| formula | case | method | remark | result |
|---|---|---|---|---|
| breakup of surface-bound CH₃OH into adsorbed CH₃ and OH fragments on the (111) face of iridium already carrying 2.9 PF₃ per square nanometer | 1.03 nm² cell | harmonic transition-state theory on r²SCAN+rVV10//rev-vdW-DF2 | the same calculation in rev-vdW-DF2 missed its lab check on clean surfaces' barriers | log10 k_fwd (s⁻¹) at 200 °C -7.7; log10 k_fwd (s⁻¹) at 300 °C -4.0; log10 k_fwd (s⁻¹) at 400 °C -1.4; common logarithm of the rate constant of the back reaction in s⁻¹ per site, at 300 °C and unit coverages -5.8; log10(reaction probability per collision from the gas) at 300 °C, site blocking by the layer ignored -12.9 |
| the reaction AlCl2F* → AlCl2* + F* on Al/Ir-terminated IrAl(110) precovered with 11.7 F per nm² | 1.02 nm² cell | harmonic transition-state theory on rev-vdW-DF2 | this method missed its lab check on clean surfaces' barriers; the surface itself rearranges; an adsorbed state may be short-lived; the layer has a lower arrangement that the search missed; the layer rearranges into a higher form than its reference, and a lower one may exist; may include a further rebuilding of the surface; only an estimate, as no saddle converged; may be too fast, as any rise to the separated fragments isn't counted | log10 k_fwd (s⁻¹) at 200 °C -2.5; log10 k_fwd (s⁻¹) at 300 °C 0.3; log10 k_fwd (s⁻¹) at 400 °C 2.2 |
| reaction SiH₃Cl* → SiH₃* + Cl* on Si-terminated CoSi₂(111) precovered with 4.0 (Cp) per nm² | 1.49 nm² cell | harmonic transition-state theory on RPBE//rev-vdW-DF2 | the layer has a lower arrangement that the search missed; a structure isn't fully relaxed; a lower path, on which other bonds change too, may exist; the barrier may be too low, as DFT didn't follow the whole path; the reactant is unbound in this method, so this means little | log10 k_fwd (s⁻¹) at 200 °C -7.9; log10 k_fwd (s⁻¹) at 300 °C -4.1; log10 k_fwd (s⁻¹) at 400 °C -1.5 |
| the reaction CH3OH* → CH3O* + H* on Mo(110) precovered with 4.5 N(CH3)2 per nm² | 1.12 nm² cell | harmonic transition-state theory on r²SCAN+rVV10//rev-vdW-DF2 | the same calculation in rev-vdW-DF2 missed its lab check on clean surfaces' barriers; the layer rearranges into a higher form than its reference, and a lower one may exist | log10 k_fwd (s⁻¹) at 200 °C 11.2; log10 k_fwd (s⁻¹) at 300 °C 11.3; log10 k_fwd (s⁻¹) at 400 °C 11.3; common logarithm of the rate constant of the back reaction in s⁻¹ per site, at 300 °C and unit coverages -4.2 |
| the reaction Si3H8* → SiH3SiHSiH3* + H* on Si-terminated HfSi(210) (axes b < c < a) | - | harmonic transition-state theory on r²SCAN+rVV10//rev-vdW-DF2 | the same calculation in rev-vdW-DF2 missed its lab check on barriers; an adsorbate has partly split; the barrier may be too low, as DFT didn't follow the whole path | log10 k_fwd (s⁻¹) at 200 °C 6.1; log10 k_fwd (s⁻¹) at 300 °C 7.5; log10 k_fwd (s⁻¹) at 400 °C 8.4 |
| step SiH₂CH₃* → CH₃* + SiH₂* on the tetragonal polymorph of MoSi₂, (110) facet, Mo/Si-terminated | - | harmonic transition-state theory on optB88-vdW//rev-vdW-DF2 | the same calculation in rev-vdW-DF2 missed its lab check on barriers | log10 k_fwd (s⁻¹) at 200 °C 0.9; log10 k_fwd (s⁻¹) at 300 °C 3.0; log10 k_fwd (s⁻¹) at 400 °C 4.5; common logarithm of the rate constant of the back reaction in s⁻¹ per site, at 300 °C and unit coverages 5.7 |
| decomposition of surface-bound (CH₃)₃CNH₂ to surface-bound CH₃C(CH₂)(CH₃)NH₂ and H on Ru(0001) with 2.9 coadsorbed PF₃ per nm² | 1.02 nm² cell | harmonic transition-state theory on r²SCAN+rVV10//rev-vdW-DF2 | the same calculation in rev-vdW-DF2 missed its lab check on clean surfaces' barriers; may be too fast, as any rise to the separated fragments isn't counted | log10 k_fwd (s⁻¹) at 200 °C 6.1; log10 k_fwd (s⁻¹) at 300 °C 7.2; log10 k_fwd (s⁻¹) at 400 °C 7.9 |
| CH₂NH* → CHNH* + H* on the Al-terminated Ni₂Al₃(10-11) surface | - | harmonic transition-state theory on r²SCAN+rVV10//rev-vdW-DF2 | the same calculation in rev-vdW-DF2 missed its lab check on barriers | log10 k_fwd (s⁻¹) at 200 °C 6.1; log10 k_fwd (s⁻¹) at 300 °C 7.3; log10 k_fwd (s⁻¹) at 400 °C 8.2; common logarithm of the rate constant of the back reaction in s⁻¹ per site, at 300 °C and unit coverages 4.5; reactive sticking coefficient at 300 °C (log10) 0.0 |
| surface reaction CH₂CHCHO(ads) + O(ads) → CH₂CHCO(ads) + OH(ads) on Ni(111) | - | harmonic transition-state theory on RPBE//rev-vdW-DF2 | - | lg(k_f/s⁻¹) at 200 °C, site-normalised, unit coverages -0.2; lg(k_f/s⁻¹) at 300 °C, site-normalised, unit coverages 2.1; lg(k_f/s⁻¹) at 400 °C, site-normalised, unit coverages 3.8; common logarithm of the rate constant of the back reaction in s⁻¹ per site, at 300 °C and unit coverages 3.3 |
| CH₂OH(ads) → HCHO(ads) + H(ads) on RuAl(110) with mixed Al/Ru termination | - | harmonic transition-state theory on optB88-vdW//rev-vdW-DF2 | the same calculation in rev-vdW-DF2 missed its lab check on barriers | log10 k_fwd (s⁻¹) at 200 °C 7.5; log10 k_fwd (s⁻¹) at 300 °C 8.6; log10 k_fwd (s⁻¹) at 400 °C 9.4; common logarithm of the rate constant of the back reaction in s⁻¹ per site, at 300 °C and unit coverages -0.2 |
| the reaction Ti(CH3)2(Cp)* → Ti(CH3)2* + (Cp)* on Si/Ti-terminated Ti5Si3(0001) | - | harmonic transition-state theory on r²SCAN+rVV10//rev-vdW-DF2 | the same calculation in rev-vdW-DF2 missed its lab check on barriers; run without spin, with rev-vdW-DF2's change with spin added; the program warned about an electronic state; the saddle has no imaginary mode on a rigid slab; the barrier may be far too high, as the path may not begin at the reactant's lowest pose; an earlier saddle may be higher | log10 k_fwd (s⁻¹) at 200 °C 6.0; log10 k_fwd (s⁻¹) at 300 °C 7.2; log10 k_fwd (s⁻¹) at 400 °C 8.1; common logarithm of the rate constant of the back reaction in s⁻¹ per site, at 300 °C and unit coverages 7.2 |
| AlH₃Cl* + NiCl* → AlH₂Cl* + NiHCl* step on the (100) surface of NiAl with Al termination | - | harmonic transition-state theory on rev-vdW-DF2 | this method missed its lab check on barriers | lg(k_f/s⁻¹) at 200 °C, site-normalised, unit coverages 8.6; lg(k_f/s⁻¹) at 300 °C, site-normalised, unit coverages 9.5; lg(k_f/s⁻¹) at 400 °C, site-normalised, unit coverages 10.0; common logarithm of the rate constant of the back reaction in s⁻¹ per site, at 300 °C and unit coverages 7.7 |
| reaction Al(N(CH3)2)3Cl* → Al(N(CH3)2)2Cl* + N(CH3)2* on Al/Cu-terminated θ-CuAl2(101) | - | harmonic transition-state theory on optB88-vdW//rev-vdW-DF2 | the same calculation in rev-vdW-DF2 missed its lab check on barriers; the surface itself rearranges; the barrier may be too low, as DFT didn't follow the whole path | log10 k_fwd (s⁻¹) at 200 °C 11.7; log10 k_fwd (s⁻¹) at 300 °C 11.9; log10 k_fwd (s⁻¹) at 400 °C 12.1; common logarithm of the rate constant of the back reaction in s⁻¹ per site, at 300 °C and unit coverages 6.5 |
| the reaction Si3H8* → SiH3SiH2SiH2* + H* on Si-terminated NbSi2(10-12) precovered with 16.3 F per nm² | 1.53 nm² cell | harmonic transition-state theory on r²SCAN+rVV10//rev-vdW-DF2 | the same calculation in rev-vdW-DF2 missed its lab check on clean surfaces' barriers; the surface itself rearranges; the layer rearranges into a lower form than its reference; it may split as it lands; the layer has a lower arrangement that the search missed; the barrier may be far too high, as the path may not begin at the reactant's lowest pose; counts from the reactant's rearranged layer; the top may be too high, as its layer is in a higher form than the reactant's; may include a further rebuilding of the surface | log10 k_fwd (s⁻¹) at 200 °C -7.8; log10 k_fwd (s⁻¹) at 300 °C -4.2; log10 k_fwd (s⁻¹) at 400 °C -1.6 |
| the reaction MoN(PF3)3* → Mo(PF3)3* + N* on Mo/N-terminated β-Mo2N(001) | - | harmonic transition-state theory on rev-vdW-DF2 | this method missed its lab check on barriers; the program warned about an electronic state | log10 k_fwd (s⁻¹) at 200 °C 11.5; log10 k_fwd (s⁻¹) at 300 °C 11.8; log10 k_fwd (s⁻¹) at 400 °C 12.0 |
| elementary step H₂* + F* → HF* + H* on HfN(100) with mixed Hf/N termination | - | harmonic transition-state theory on r²SCAN+rVV10//rev-vdW-DF2 | the same calculation in rev-vdW-DF2 missed its lab check on barriers; freeing the products takes more than this barrier; only an estimate, as no saddle converged; a reactant or product has no intact minimum | lg(k_f/s⁻¹) at 200 °C, site-normalised, unit coverages -5.9; lg(k_f/s⁻¹) at 300 °C, site-normalised, unit coverages -2.9; lg(k_f/s⁻¹) at 400 °C, site-normalised, unit coverages -0.8 |
| reaction cod* → cyclo[CH2CH2CHCHCH2CHCHCH]* + H* on Al/Cu-terminated η2-CuAl(001) (axes b < c < a) | cod: 1,5-cyclooctadiene | harmonic transition-state theory on rev-vdW-DF2 | this method missed its lab check on barriers | log10 k_fwd (s⁻¹) at 200 °C 4.1; log10 k_fwd (s⁻¹) at 300 °C 5.5; log10 k_fwd (s⁻¹) at 400 °C 6.5; common logarithm of the rate constant of the back reaction in s⁻¹ per site, at 300 °C and unit coverages 6.8; reactive sticking coefficient at 300 °C (log10) -0.7 |
| surface reaction CH₃CH₂I_ads → CH₃CHI_ads + H_ads on Rh(111) with 6.0 × 10¹⁴ cm⁻² of preadsorbed Cl | 1.01 nm² cell | harmonic transition-state theory on rev-vdW-DF2 | this method missed its lab check on clean surfaces' barriers | log10 k_fwd (s⁻¹) at 200 °C 3.4; log10 k_fwd (s⁻¹) at 300 °C 4.9; log10 k_fwd (s⁻¹) at 400 °C 6.0; common logarithm of the rate constant of the back reaction in s⁻¹ per site, at 300 °C and unit coverages 7.7 |
| surface reaction Pt(CH₂CHCH₂)₂(ads) + O(ads) → Pt(CH₂CHCH₂)(ads) + CH₂CH(CH₂)O(ads) on Pt(111) | - | harmonic transition-state theory on r²SCAN+rVV10//rev-vdW-DF2 | the same calculation in rev-vdW-DF2 missed its lab check on barriers; a much lower path may exist; only an estimate, as no saddle converged | lg(k_f/s⁻¹) at 200 °C, site-normalised, unit coverages -12.0; lg(k_f/s⁻¹) at 300 °C, site-normalised, unit coverages -7.1; lg(k_f/s⁻¹) at 400 °C, site-normalised, unit coverages -3.7; common logarithm of the rate constant of the back reaction in s⁻¹ per site, at 300 °C and unit coverages -6.0 |
| reaction Zr(N(CH3)2)3(Cp)* → Zr(N(CH3)2)2(Cp)* + N(CH3)2* on Al-terminated D023-ZrAl3(110) | - | harmonic transition-state theory on r²SCAN+rVV10//rev-vdW-DF2 | the same calculation in rev-vdW-DF2 missed its lab check on barriers | log10 k_fwd (s⁻¹) at 200 °C 9.3; log10 k_fwd (s⁻¹) at 300 °C 9.8; log10 k_fwd (s⁻¹) at 400 °C 10.0; common logarithm of the rate constant of the back reaction in s⁻¹ per site, at 300 °C and unit coverages -8.2; reactive sticking coefficient at 300 °C (log10) 0.0 |
| reaction Co(iPr-dad)2* → Co(iPr-dad)* + iPr-dad* on Co/Si-terminated CoSi(100) precovered with 5.1 Cl per nm² | 1.56 nm² cell, iPr-dad: 1,4-diisopropyl-1,4-diazabutadiene | harmonic transition-state theory on r²SCAN+rVV10//rev-vdW-DF2 | the same calculation in rev-vdW-DF2 missed its lab check on clean surfaces' barriers; the energy of spin polarization is rev-vdW-DF2's; the barrier may be far too high, as the path may not begin at the reactant's lowest pose; the surface itself rearranges; the layer rearranges into a higher form than its reference, and a lower one may exist; a lower path may have been missed; DFT didn't follow the whole path; the slab's lower magnetic state isn't used; may be too fast, as any rise to the separated fragments isn't counted; may be off by tenths of an eV, from the treatment of spin | log10 k_fwd (s⁻¹) at 200 °C -15.4; log10 k_fwd (s⁻¹) at 300 °C -10.6; log10 k_fwd (s⁻¹) at 400 °C -7.2 |
| cleavage of W(CH₃)₆* into W(CH₂)(CH₃)₅* + H* on a tetragonal WSi₂(112) slab terminated by Si and pre-covered by 4.8 CH₃ per nm² | 1.24 nm² cell | harmonic transition-state theory on RPBE//rev-vdW-DF2 | a lower path, on which other bonds change too, may exist; may be too fast, as any rise to the separated fragments isn't counted; the reactant is unbound in this method, so this means little | log10 k_fwd (s⁻¹) at 200 °C -16.9; log10 k_fwd (s⁻¹) at 300 °C -11.7; log10 k_fwd (s⁻¹) at 400 °C -8.0 |
| SiF₃I* → SiF₃* + I* on the Si-terminated Mo₅Si₃(110) surface | - | harmonic transition-state theory on r²SCAN+rVV10//rev-vdW-DF2 | the same calculation in rev-vdW-DF2 missed its lab check on barriers | log10 k_fwd (s⁻¹) at 200 °C 10.1; log10 k_fwd (s⁻¹) at 300 °C 10.5; log10 k_fwd (s⁻¹) at 400 °C 10.8; common logarithm of the rate constant of the back reaction in s⁻¹ per site, at 300 °C and unit coverages -5.6; reactive sticking coefficient at 300 °C (log10) -2.3 |
| the reaction AlH(CH3)2* → Al(CH3)2* + H* on Al/Co-terminated CoAl(110) precovered with 6.6 CH3 per nm² | 0.91 nm² cell | harmonic transition-state theory on rev-vdW-DF2 | this method missed its lab check on clean surfaces' barriers; the layer rearranges into a higher form than its reference, and a lower one may exist | log10 k_fwd (s⁻¹) at 200 °C 11.1; log10 k_fwd (s⁻¹) at 300 °C 11.3; log10 k_fwd (s⁻¹) at 400 °C 11.5 |